CrO(PO4) [Pnma], (102) surface plane by r2SCAN (remark: may be polar) => surface energy per unit area 0.68 J/m²
Hf3Pt2CuInSn2 [Imm2], (100) surface plane by r2SCAN => surface energy per unit area 1.95 J/m²
Sc3AlN2 [P63/mmc], (0001) surface by r2SCAN => surface energy per unit area 1.84 J/m²
Ni3IrGe4 [Pm], (10-1) surface plane, ISPIN = 1 by r2SCAN+rVV10 => surface energy per unit area 1.83 J/m²
TlBa6Lu2Ta3O18 [I4/m], (001) surface by r2SCAN => surface energy per unit area 1.11 J/m²
Ba3Sn2RuO9 [P4/mmm], (112) surface plane by r2SCAN => surface energy per unit area 1.17 J/m²
Co5Si [P-3m1], (11-20) surface plane by r2SCAN => surface energy per unit area 2.18 J/m²
Rb2AgVSe4 [Fddd], (011) surface plane by r2SCAN+rVV10 => surface energy per unit area 0.23 J/m²
GeSi3 [R-3m], (10-10) surface plane by r2SCAN => surface energy per unit area 1.51 J/m²
HfCoGa5 [P4/mmm], (100) surface plane, ISPIN = 1 by r2SCAN => surface energy per unit area 1.18 J/m²
magnesium pyrovanadate (Mg2V2O7) [C2/m], (021) surface plane by r2SCAN (remark: perhaps lowered by a distortion) => surface energy per unit area 0.68 J/m²
Zr6CN [P-31c], (11-24) surface plane by r2SCAN => surface energy per unit area 1.98 J/m²
MoGeSi [Pnma], (100) surface plane by r2SCAN => surface energy per unit area 2.19 J/m²
TaSe3 [P21/m], (10-2) surface by r2SCAN+rVV10 => surface energy per unit area 0.28 J/m²
NdAgCl4 [P3], (20-21) surface plane by r2SCAN+rVV10 => surface energy per unit area 0.51 J/m²
CuCrO4 [C2/c], (11-2) surface by r2SCAN+U+rVV10 => surface energy per unit area 0.55 J/m²